{"formula": "trivalent Si (one dangling bond, neighbors Ge, O and Si) near the interface between SiO2 and (001)-oriented Si0.5Ge0.5 epitaxially strained to Si", "case": "0.7 Å into the Si0.5Ge0.5 from interface 2, total charge 0, reaction: Si• + HF → Si-F + H", "xc": "HISS", "remark": "one path at one site in one model; the released atom ends up bonded, not free; an end point may not be fully relaxed; the path dips below its end; not checked against measurements", "relative energy of the final state (zero: separated neutral dangling bond and HF gas molecule) [eV]": -0.42}